Calculated properties

formula & theory & remark & result \\
\hline
loss of one H from SiHOC(CH$_{3}$)(CHC(CH$_{3}$)(O))* to form SiOC(CH$_{3}$)(CHC(CH$_{3}$)(O))* and H* on rhodium (211) & harmonic transition-state theory on optB88-vdW//rev-vdW-DF2 & the same calculation in rev-vdW-DF2 missed its lab check on barriers; a bond is so stretched that an adsorbate may be little more than its pieces & base-10 logarithm of the forward reaction rate constant in s⁻¹ at 200 °C 12.8; base-10 logarithm of the forward reaction rate constant in s⁻¹ at 300 °C 12.8; base-10 logarithm of the forward reaction rate constant in s⁻¹ at 400 °C 12.8 \\
indium grain-boundary diffusion along the CSL Σ5 (310)[001] symmetric tilt boundary in face-centred cubic copper & DFT (PBEsol) & the same calculation in r2SCAN missed its lab check & activation energy for diffusion along [001] (including any defect formation energy) 1.62 eV; activation energy for diffusion along [1-30] (including any defect formation energy) 1.72 eV; minimum activation energy over directions, referenced to bulk diffusion -0.18 eV; lowest grain-boundary diffusion activation energy relative to bulk, including the segregation energy -1.25 eV \\